r²SCAN predicts that tetragonal ordered FeGa0.5Al0.5 [No. 123] has a formation energy from the elements of -0.19 eV atom⁻¹.